DFT results

According to rev-vdW-DF2, the reaction RuCp2* + O* → Ru(Cp)* + cyclo[CH(O)CHCHCHCH]* on Ru(0001) (remark: this method puts whole depositions too far uphill) has a reaction energy with each species adsorbed separately of -0.83 eV.
At the rev-vdW-DF2 level, the reaction MoO(acac)2(OH)* → MoO(acac)2* + OH* on Mo(110) (acac: acetylacetonate) (remark: this method puts whole depositions too far uphill) shows a reaction energy with each species adsorbed separately of -0.71 eV.